With DD-PBE0 on r2SCAN+rVV10 geometries, we obtain for anatase TiO2:Ga (2 Ga replacing Ti, 1 O vacancy, 12-formula-unit cell) (lowest arrangement found, stress-free, space group C2/m) (remark: not checked against measurements) a theoretical band gap of 4.23 eV.
Calculations on an O atom (of a hydroxyl; neighbours In at 2.15 Å (which has 5 O), In at 2.25 Å (5 O), In at 2.35 Å (4 O); H at 0.981 Å; 0.98 Å from the defect) at interstitial H (charge -1; as a hydroxyl; nearest metals In at 2.5 Å, In at 2.7 Å, Zn at 2.7 Å, In at 2.8 Å and Ga at 3.0 Å) in a-InGaZnO (In:Ga:Zn = 2:1:1) with DFT-r2SCAN (remark: such values missed their lab check; a learned potential made the glass; metals trap two of the electrons, and in HSE06 such forms are almost never as stable as charge +1; includes a lasting rearrangement of the glass) yield a quadrupole coupling C_Q of ¹⁷O of -5.64 MHz and a field-gradient asymmetry η of 0.49.
With B2GP-PLYP-D3(BJ)//ωB97X-D3(BJ), we obtain for gaseous LaF3 (name: lanthanum trifluoride) (remark: not checked against measurements) a vertical electron affinity of 0.76 eV, an adiabatic electron affinity of 0.85 eV and an anion vertical detachment energy of 1.04 eV.
With DFT-HSE06, we obtain for a defect pair of C at the O position and an interstitial H atom in alpha-quartz SiO2 (net spin 0 μB at charge +1 and 1 μB at charge 0) (remark: such energies were too low in their lab check) a vertical emission energy if radiative (electron capture at charge +1) of 5.09 eV, a vertical photoionization energy (electron release from charge 0) of 7.26 eV, a vertical emission energy if radiative (hole capture at charge 0) of 0.56 eV and a vertical photoionization energy (hole release from charge +1) of 2.73 eV.
Calculations on a substrate-free layer, 1.1 nm thick, parallel to the (100) plane of Mo (space group Im-3m) (7 atomic layers, with 10.1 H atoms/nm² adsorbed in an ordered layer on the top face) with RPBE on rescaled r2SCAN geometries yield a density of states at the Fermi level (per atom of the conductor) of 0.911 states/(eV atom).
With RPBE//rev-vdW-DF2, we obtain for the reaction Mo(OH)N* → MoON* + H* on Mo/N-terminated β-Mo2N(001) (remark: this method puts whole depositions too far uphill) a reaction energy (each species adsorbed separately) of -0.05 eV.
With BEEF-vdW on rev-vdW-DF2 geometries, we obtain for an ordered monolayer of the thiol C6H6S (R-SH → RS* + H*, R = phenyl, H* on a surface anion) on bare (111) surface of Cu2O (3.23 molecules per nm², 1 per cell) (remark: this kind of calculation missed its lab check; such changes were mostly too negative; a non-stoichiometric surface may be more stable; includes a rearrangement of the surface) a change in work function on coating (the step in the vacuum level, with no band bending) of -1.14 eV.
With HSE06 ΔSCF on r2SCAN+rVV10 geometries, we obtain for an N atom (in C2H6N; bonded to 2 C, and to Al of the surface) of the adsorbed product of the step Hf(NMe2)4 → Hf(NMe2)3* + NMe2* on bare AlN(10-10) (coverage 1.08 per nm²) (remark: not checked against measurements; the product may have lower forms) a core-level N 1s binding-energy shift (relative to N bonded to 2 C and Hf in gaseous Hf(NMe2)4) of -0.29 eV.
With DD-RSH-CAM, we obtain for Ni on Hf's site in monoclinic HfO2 (space group P21/c) (remark: less sure for a partly filled d or f shell; a charge may not be stable; this method missed its lab check) a transition level above valence band (0/-1) of 1.80 eV, a transition level below conduction band (0/-1) of 4.98 eV, a transition level above valence band (-1/-2) of 1.82 eV and a transition level below conduction band (-1/-2) of 4.96 eV.
Calculations on Hf substituting for Ru at the unstable stacking fault for [001] slip on the (110) plane of Ru-Al compound RuAl (space group Pm-3m) with DFT-r2SCAN (remark: this method probably overstates the magnetism) yield a magnetic moment of Hf (on the site nearest the fault plane) of 0.01 μB and a magnetic moment of Hf (far from the fault) of 0.00 μB.
With ωB97M-V//PBE0-D3(BJ), we obtain for the gas-phase reaction GeH3Et → GeH2 + C2H6 (remark: this method missed its lab check) an activation enthalpy at 298 K (one step) of 249.0 kJ/mol, a Gibbs energy of activation at 298 K and 1 bar (one step) of 246 kJ/mol, a Gibbs energy of activation at 500 K and 1 bar (one step) of 244 kJ/mol and a Gibbs energy of activation at 700 K and 1 bar (one step) of 243 kJ/mol.
Calculations on the sublimation 1/2 Cu2(iPr-guan)2(s) → CuC9H20N3(g) (molecular crystal, space group C2221, 2 formula units per primitive cell) with PBE0-D4//rev-vdW-DF2 (remark: the same calculation in rev-vdW-DF2 missed its lab check on differences between like compounds) yield a static sublimation energy (no vibrations) of 276.5 kJ/mol and a sublimation enthalpy at 298 K of 269.8 kJ/mol.
With rev-vdW-DF2//r2SCAN+rVV10, we obtain for a full inhibitor layer of aniline (bound by aniline → C6H6N* + ½ H2) on bare Cu(110) surface (1.08 nm² cell, 3.7 molecules per nm²) (remark: r2SCAN+rVV10 missed its lab check on layers' densities and losses) a mean reaction energy per molecule of -0.86 eV and a reaction energy of putting back the most weakly held molecule of -0.91 eV.
With ωB97M-V/SMD//B3LYP-D4, we obtain for Ge–Si bond oxidation in Ge(SiH3)2F-SiH3 (SiGe cluster model) by aqueous H2O2 (3 further explicit waters, etchant at 1 mol/L, multistep oxidation) (remark: this method missed its lab check; ωB97M-V's barriers for Ge and SiGe are far above those from measured etch rates) a gas-phase electronic part of the Gibbs energy barrier at 25 °C of 12.4 kJ/mol, a continuum solvation part of the Gibbs energy barrier at 25 °C of 27.8 kJ/mol, a zero-point part of the Gibbs energy barrier at 25 °C of 4.7 kJ/mol, a thermal enthalpy part of the Gibbs energy barrier at 25 °C of -3.9 kJ/mol and an entropic (-TΔS) part of the Gibbs energy barrier at 25 °C of 61.9 kJ/mol.
With RPBE//r2SCAN+rVV10, we obtain for the reaction Al* + 3 F* + 3 CH4(g) → Al vacancy + Al(CH3)3(g) + 3 HF(g) at a top Al atom (originally bonded to 3 F and 3 O) on F-terminated α-Al2O3(0001) (10.2 F/nm²) (in a rebuilt form of the surface, 1.37 nm² cell) (remark: r2SCAN+rVV10 missed its lab check on which materials etch; the starting site has a lower form; the surface has many rebuilt forms, and lower ones may exist) an overall reaction energy per atom removed of 8.45 eV.
Calculations on the gas-phase abstraction WOCl4 + H → WOCl3 + HCl with transition-state theory with Eckart tunneling on r2SCAN-D4//ωB97X-D3(BJ) (remark: not checked against measurements; strong spin-orbit coupling is left out) yield a log10 of the rate constant in cm³ molecule⁻¹ s⁻¹ (100 °C, high-pressure limit) of -8.9, a log10 of the rate constant in cm³ molecule⁻¹ s⁻¹ (200 °C, high-pressure limit) of -9.0, a log10 of the rate constant in cm³ molecule⁻¹ s⁻¹ (300 °C, high-pressure limit) of -9.1 and a log10 of the rate constant in cm³ molecule⁻¹ s⁻¹ (400 °C, high-pressure limit) of -9.1.